Computed values

HSE06 run on PdPt2LaCa2Ge3 (space group Amm2) finished: electronic DOS in a window of about ±0.2 eV centered on the Fermi energy = 0.406 states/eV per atom